* Sc3ZnO (Pm-3m), neutral Sc vacancy, 40-atom cell, from the pure elements: LDA formation energy 2.19 eV
* (110) Mo4W5Ta surface (#123), film 4.5 angstroms in thickness: EAM (force field) surface energy 2.32 J/m2
* CoPdP (P4/nmm), Rh substituting for Co, 1 in 8: HSE06 substitution energy -0.77 eV
* (010) BiPbFr surface (#44), film 7.2 angstroms in thickness: PBEsol electron affinity 2.95 eV
* BiCa2As (#123), neutral vacancy on the bismuth sublattice (VBi), pure-element reservoirs, 32-atom supercell: LDA (remark: doubtful: it includes the strain energy of another functional's geometry) formation energy 1.36 eV
* CuBa2O4 (#139), cobalt at the copper position (CoCu), 1/5 substitution: HSE06 spin polarisation near the Fermi level -42.13 %, net spin moment of the cell 5 μB, largest spin moment on one atom 1.924 μB
* (11-20) RhCaSb2 surface (#160), film 8.5 angstroms in thickness: HSE06 electron affinity 3.78 eV
* AlPt6Zr (#123), neutral platinum antisite on the zirconium site (PtZr), supercell of 32 atoms: PBEsol density of states within about 0.4 eV of the Fermi level 0.673 states/eV per atom
* VInO4-V, aluminum at the indium position (Al(In)), 1/4 substitution: HSE06 calculated widest gap near the Fermi level 3.053 eV, calculated gap between filled and empty levels 3.053 eV
* Nb3Au (Pm-3n), Ge substituting for Au, 1 in 8: r2SCAN+rVV10 density of states within about 0.4 eV of the Fermi level 1.076 states/eV per atom
* Si11C (P3m1), As substituting for Si (site 4 of 11), 2.27% As: r2SCAN+rVV10 density of states within about 0.4 eV of the Fermi level 0.104 states/eV per atom
* V4N2PAs (#187): PBEsol+DMFT calculated band gap 0.00 eV
* (11-20) AlYCO surface (#166), film 3.4 angstroms in thickness: HSE06 calculated smallest direct gap 2.010 eV
* NiCoFe3Mn (#99): MACE-MPA-0 (machine-learned potential) (remark: without LO-TO splitting) highest zone-center phonon 247 cm-1
* InCuSi2O6 (#146), cadmium at the copper position (CdCu), 1/4 substitution: MACE-MPA-0 (machine-learned potential) substitution energy -0.19 eV
* Sc4Co2Au (R-3m): r2SCAN calculated band gap 0.00 eV
* (010) ordered PbSe0.5Te0.5 surface (#12), film 17.8 angstroms in thickness: r2SCAN electron affinity 3.81 eV
* BaBOF3 (#14), germanium at the boron position (GeB), 1/8 substitution: DD-RSH-CAM (remark: doubtful) calculated widest gap near the Fermi level 5.206 eV
* Hf5Co4Zn (P4/mmm), (110) surface, 8.9 Å film: HISS calculated band gap 0.00 eV
* HfPtGe (Pnma), neutral Ge interstitial, 24-atom cell, from the pure elements: PBEsol formation energy 5.75 eV
* Pd2BaP4 (#139): r2SCAN volume 19.9 Å³/atom
* MgZr2Rh (P4mm), neutral Mg vacancy, 32-atom cell, from the pure elements: PET-OMAD-S (machine-learned potential) formation energy 2.07 eV
* Sr2AsCl (#166): HSE06 calculated widest gap near the Fermi level 2.026 eV, calculated gap between filled and empty levels 2.026 eV
* ordered GaP0.75As0.25 (#36), germanium at the arsenic position (GeAs), 1/4 substitution: LDA (remark: doubtful: it includes the strain energy of another functional's geometry) substitution energy 1.26 eV